Crystal & Symmetry & System & Theory & Remark & Result \\
\hline
tungsten carbide W$_{2}$C & #162 & neutral W-site vacancy & PBEsol on r2SCAN geometries & not checked against measurements & formation energy (against bulk W) 1.89 eV \\
aqueous cleavage of the Si-O bond of Si(CH3)3-OSiH3 (a cluster model of a low-k organosilicate) by water (helped by F⁻) & - & 3 further explicit waters, etchant at 1 mol/L, direct path with no adduct & PBE0-D3(BJ)/SMD//B3LYP-D4 & this method missed its lab check & Gibbs energy barrier at 25 °C (largest rise from the reactants or any minimum reached first) 117.0 kJ/mol; log10 of the Eyring rate per bond in s⁻¹ (25 °C, 1 mol/L of etchant) -7.7 \\
MgCl$_{2}$(10$\bar{1}$4) slab & - & reaction Mg* + 2 Cl* + 2 NH3(g) → Mg vacancy + MgCl2(NH3)2(g) at a top Mg atom (originally bonded to 5 Cl), 1.56 nm² cell & HSE06-D3(BJ)//r2SCAN+rVV10 & not checked against measurements & overall reaction energy per atom removed 1.09 eV \\
YRhIn & P-62m & - & r2SCAN & - & lattice constant a 7.496 Å; lattice constant c 3.909 Å \\
one Li atom on free-standing graphene with a single C vacancy, at 2% biaxial tension & - & - & rev-vdW-DF2 on r2SCAN+rVV10 geometries & not checked against measurements & barrier to pass through the sheet from where it lands 2.38 eV \\
amorphous indium zinc oxide with an atomic In:Zn ratio of 1:3 & - & O atom (of a hydroxyl; neighbours Zn at 2.09 Å (which has 4 O), In at 2.24 Å (6 O), In at 2.26 Å (6 O); H at 0.976 Å; 0.98 Å from the defect) at interstitial H (charge -1; as a hydroxyl; nearest metals Zn at 2.2 Å, Zn at 2.3 Å, In at 2.5 Å, In at 2.6 Å and In at 2.6 Å) & r2SCAN & such values missed their lab check; a learned potential made the glass; it may ionize in a larger cell; metals trap two of the electrons, and in HSE06 such forms are almost never as stable as charge +1; includes a lasting rearrangement of the glass & quadrupole coupling C_Q of ¹⁷O -5.94 MHz; field-gradient asymmetry η 0.18 \\
uncovered Si$_{0.75}$Ge$_{0.25}$(001) growth surface with 2×1 surface symmetry & - & reaction SiH2Cl2(g) → SiHCl2* + H* (dissociative adsorption) at the two atoms of one dimer (bare Si and bare Si), 2.41 nm² cell & r2SCAN+rVV10 & one random arrangement of the alloy & Si-Si distance at the transition state (a bond that the reaction forms) 2.87 Å; H-Si distance at the transition state (a bond that the reaction forms) 1.67 Å; Si-H distance at the transition state (a bond that the reaction breaks) 1.61 Å; lower bound on the transition state's imaginary frequency 81 cm-1 \\
boron-doped wurtzite AlN (8.33% of cation sites) & - & (0001) film at +2% biaxial strain, one quasi-random Al44B4N48 cell, single domain & PBEsol & not checked against measurements & elastic constant C11 356 GPa; elastic constant C12 112 GPa; elastic constant C13 110 GPa; elastic constant C33 310 GPa; elastic constant C44 123 GPa \\
InGaZnO$_{4}$ with an amorphous structure & - & O atom (bonded to 2 In and 1 Ga; 3.27 Å from the defect) at an O vacancy holding one H (charge +1; as H on metal; the missing O was bonded to 2 In and 1 Zn; nearest metals In at 2.0 Å, In at 2.2 Å, Zn at 2.6 Å, Ga at 3.4 Å and Ga at 3.6 Å) & r2SCAN & such values missed their lab check; a learned potential made the glass; includes a lasting rearrangement of the glass & quadrupole coupling C_Q of ¹⁷O 4.21 MHz; field-gradient asymmetry η 0.50 \\
amorphous In-Ga-Zn-O (In:Ga:Zn = 2:1:1) & - & O atom (bonded to 1 In and 2 Ga; to 1 In, 2 Ga and 1 Zn without the defect; 2.60 Å from the defect) at interstitial H (charge -1; as a hydroxyl; nearest metals Ga at 2.4 Å, Zn at 2.6 Å, Ga at 2.6 Å, Ga at 2.6 Å and In at 2.9 Å) & r2SCAN & such values missed their lab check; a learned potential made the glass; the structure isn't a minimum in HSE06; metals trap two of the electrons, and in HSE06 such forms are almost never as stable as charge +1; includes a lasting rearrangement of the glass & quadrupole coupling C_Q of ¹⁷O 5.69 MHz; field-gradient asymmetry η 0.40 \\
CH3C(N)NH2 adsorbed on Al/Co-terminated CoAl(110) & - & - & rev-vdW-DF2 & - & net Bader charge on the adsorbate -1.19 e; work function change on adsorption (one adsorbate per 0.91 nm²) -1.08 eV; highest harmonic wavenumber of the adsorbate 3382 cm-1 \\
N(CH$_{3}$)$_{2}$* → CH$_{3}$NCH$_{2}$* + H* on Al/Sc-terminated Al$_{3}$Sc(111) & - & - & rev-vdW-DF2 & not checked against measurements & reaction energy (each species adsorbed separately) -0.46 eV \\
polar o-Hf$_{0.5}$Zr$_{0.5}$O$_{2}$ co-doped on the cation sublattice with In (12.5%) and Ta (12.5%) & - & stress-free, one quasi-random Hf12Zr12In4Ta4O64 cell, uniform polarization reversal with the polar and spacer layers swapping roles & r2SCAN & not checked against measurements & switching barrier 37.0 meV per formula unit; energy of the reversed state relative to the start, with the dopants left in place -0.8 meV per formula unit; spontaneous polarization (half the charge switched along c) 50.7 μC/cm² \\
the reaction Al(C2H5)3* → Al(C2H5)2* + C2H5* on Al/Ni-terminated NiAl(110) precovered with 6.4 CO per nm² & - & 0.94 nm² cell & r2SCAN+rVV10//rev-vdW-DF2 & the same calculation in rev-vdW-DF2 missed its lab check on clean surfaces' barriers; the saddle has no imaginary mode on a rigid slab & activation barrier from the adsorbed reactant 0.12 eV; energy of the transition state relative to the gas-phase reactant -0.75 eV \\
F-modified H-Si(111) (originally one H on each top Si, 0.9 F/nm² in place of H) & - & recoil ejection of F from the surface, kick along the outward normal to the F atom, which has 1 F-Si bond to the surface and is outermost, 1.15 nm² cell at 0 K & r2SCAN & this method missed its lab check on differences between elements' cohesive energies & frozen-atom removal energy (to take neutral F far away with every atom frozen) 5.82 eV \\
the reaction CH3C(CH2)OH* → CH3C(CH)OH* + H* on Ru(0001) & - & - & harmonic transition-state theory on r2SCAN+rVV10//rev-vdW-DF2 & the same calculation in rev-vdW-DF2 missed its lab check on barriers & log10 of the forward rate constant in s⁻¹ (200 °C) 11.8; log10 of the forward rate constant in s⁻¹ (300 °C) 12.0; log10 of the forward rate constant in s⁻¹ (400 °C) 12.2; log10 of the backward rate constant in s⁻¹ (300 °C, per site at unit coverages) 7.1; log10 of the reaction probability per collision from the gas (300 °C) 0.0 \\
OH-terminated amorphous SiO$_{2}$ (4.1 OH nm⁻²) & - & reaction O-H* + TiCl4 → O-TiCl3* + HCl at a full inhibitor layer of bis(dimethylamino)dimethylsilane (bound by SiMe2(NMe2)2 + H* → SiC4H12N* + C2H7N; 2.1 per nm²), less one molecule per cell,, 1.45 nm² cell & r2SCAN+rVV10 & not checked against measurements; one patch of a glass that a learned potential made; the reference layer relaxed to a lower form; the slab has a lower form & reaction energy (from the separated reactants to the adsorbed products) -0.15 eV; reaction energy (from the separated reactants to the separated products) 0.14 eV \\
bare (110) face of molybdenum & - & reaction MoOCl4 → MoOCl3* + Cl* at a full inhibitor layer of trimethoxy(propyl)silane (bound by Si(nPr)(OMe)3 → SiC5H13O2* + CH2O* + ½ H2; 2.0 per nm²), less one molecule per cell,, 1.54 nm² cell, gas at 10 Pa & transition-state theory on optB88-vdW//r2SCAN+rVV10 & not checked against measurements; an upper limit; with estimated vibrations & log10 of the reaction probability per collision (400 °C) 0.0 \\
orthorhombic Hf$_{0.5}$Zr$_{0.5}$O$_{2}$ capacitor with TiN(111) electrodes & - & Zr atom (bonded to 4 O at 2.19 to 2.31 Å and 1 Ti at 2.97 Å; 2.5 Å into the orthorhombic Hf0.5Zr0.5O2 from the electrode's outer plane that the polarization points towards) in a stack & LAK ΔSCF on r2SCAN geometries & atoms' shifts narrowly missed their lab check; one small model of the interface; the stack's own moments are left out; a final state screened by an electron from the metal, up to 1 eV under the poorly screened one; the oxide's binding energies are probably too high & difference of the Zr 3d binding energy from that of gaseous ZrF4 (the solid's counted from the Fermi level, and the gas's from the vacuum level) -11.38 eV \\
OH-terminated m-HfO$_{2}$($\bar{1}$11) (terminal OH: 2.3 nm⁻², bridging OH: 2.3 nm⁻²) & - & surface Hf atom (bonded to 6 O, and to O of the adsorbate; 2.0 Å below the adsorbate-free surface's top heavy atom; one of 2 alike) beside intact adsorbed Hf(OMe)4, coverage 0.76 per nm² & HSE06 ΔSCF on r2SCAN+rVV10 geometries & its lab check passed, but had no case like this; its calibration, in a metal, may not carry over; a bond of the surface opens; less sure for a transition metal in a compound & core-level Hf 4f7/2 binding energy (from the vacuum level of the adsorbate-free surface, calibrated to one measured line) 21.38 eV \\
gas-phase reaction SnHI$_{2}$⁻ → SnHI + I⁻ & - & - & ωB97M-V//ωB97X-D3(BJ) & not checked against measurements & dissociation energy at 0 K 1.72 eV \\
adsorbate-free Co (0001) facet & - & F atom (in F5Mo; bonded to Mo) of the adsorbed product of the step MoF6 → MoF5* + F*, coverage 1.19 per nm² & r2SCAN ΔSCF on r2SCAN+rVV10 geometries & not checked against measurements; the product may have lower forms & core-level F 1s binding-energy shift (relative to F bonded to Mo in gaseous MoF6, after adding the adsorbate-free surface's work function) -5.00 eV; initial-state part of the F 1s shift (relative to F bonded to Mo in gaseous MoF6, after adding the adsorbate-free surface's work function) -2.32 eV; final-state (screening) part of the F 1s shift (relative to F bonded to Mo in gaseous MoF6, after adding the adsorbate-free surface's work function) -2.68 eV \\
TiO$_{2}$:Al (rutile, 2 Al_Ti + 1 V_O in 8 f.u.) & - & lowest arrangement found, (100) film clamped to the lattice of RuO2, space group P1 & r2SCAN+rVV10 & not checked against measurements; functionals give different space groups & mean bond length of Al 1.886 Å; shortest bond of Al 1.803 Å; effective coordination number of Al 5.4; largest displacement of Al from its ideal site 0.32 Å; mean bond length of Ti 1.931 Å; shortest bond of Ti 1.776 Å \\
gaseous Ge(SiCl3)Cl3 & - & name: trichloro(trichlorosilyl)germane & ωB97X-D3(BJ) & - & Hirshfeld charge on the Ge atom 0.31 e; Hirshfeld charge on the trichlorosilyl ligand 0.06 e; Hirshfeld charge on each lone Cl on the central Ge -0.12 e \\
rutile GeO2 & P42/mnm & Cu on Ge's site & r2SCAN & this charge state isn't settled & distance from the Cu atom to its nearest neighbour, O (charge +1) 1.89 Å; displacement of the Cu atom from the lattice site (charge +1) 0.00 Å; distance from the Cu atom to its nearest neighbour, O (charge 0) 1.89 Å; displacement of the Cu atom from the lattice site (charge 0) 0.00 Å; distance from the Cu atom to its nearest neighbour, O (charge -1) 1.94 Å; displacement of the Cu atom from the lattice site (charge -1) 0.00 Å \\
intermetallic RuAl & #221 & palladium impurity atoms dissolved, rich limits set by the pure elements or spontaneous vacancies, ignoring other compounds & r2SCAN & this method missed its lab check & equilibrium activation energy of diffusion by Ru vacancies, from its most stable site (Ru-rich) 3.92 eV; equilibrium activation energy of diffusion by Ru vacancies, from its most stable site (Al-rich) 2.50 eV \\
GaN in the flat-layer P6_3/mmc-type hexagonal structure (planarity imposed), with Be on 16.7% and Sn on 16.7% of cation sites & - & stress-free, one quasi-random Ga32Be8Sn8N48 cell & PBEsol & not checked against measurements & energy relative to the wurtzite phase 381.8 meV per formula unit \\
gaseous SnOF & - & name: fluorooxotin & ωB97X-D3(BJ) & - & Hirshfeld charge on the Sn atom 0.59 e; Hirshfeld charge on the O atom -0.27 e; Hirshfeld charge on the F atom -0.32 e; Hirshfeld spin population on the Sn atom 0.03; Hirshfeld spin population on the O atom 0.95; Hirshfeld spin population on the F atom 0.02 \\
intermetallic Al$_{2}$Sc & #227 & N interstitial defect & PBEsol & not checked against measurements & formation energy relative to that of N's most stable site (extreme Al-rich limit, where a native defect costs no energy) 0.00 eV; formation energy relative to that of N's most stable site (extreme Sc-rich limit, where a native defect costs no energy) 0.00 eV; formation energy relative to that of N's most stable site (chemical potentials midway between their two extremes) 0.00 eV \\
gas-phase dissociative electron attachment e⁻ + Rh(MeCp)(C2H4) → Rh(C2H4)⁻ + MeCp & - & - & r2SCAN-D4//ωB97X-D3(BJ) & not checked against measurements & thermochemical threshold energy at 0 K 2.61 eV \\
decomposition of CO* into C* and O* over Rh(111) with a pre-existing adlayer of 6.0 CO/nm² & - & 1.01 nm² cell & harmonic transition-state theory on rev-vdW-DF2 & this method missed its lab check on clean surfaces' barriers & log10 of the forward rate constant in s⁻¹ (200 °C) -18.8; log10 of the forward rate constant in s⁻¹ (300 °C) -13.4; log10 of the forward rate constant in s⁻¹ (400 °C) -9.7; log10 of the backward rate constant in s⁻¹ (300 °C, per site at unit coverages) -0.7; log10 of the reaction probability per collision from the gas (300 °C, if the layer doesn't block it) -13.1 \\
amorphous sp²-BN & - & reaction B-N + NH3 → B-NH2 + H-N of one molecule with one B-N bond, at one 1.47 Å bond picked as typical, with the attacked B bonded to 3 N, and the leaving N to 3 B at angles of 110° and 122° to the bond & r2SCAN on r2SCAN+rVV10 geometries & barely checked against measurements; the glass is a bond-switching model; other bonds change too; probably about 0.2 eV too low, to judge by coupled cluster on molecules; includes the molecule's move from another atom, where it may react more easily; the attacked bond doesn't fully break & activation barrier (from the molecule's lowest state beside the bond) 2.25 eV \\